ordered Hf0.25Zr0.75Se2 in C2/m, No. 12 | r2SCAN | V/N 26.1 Å^3/atom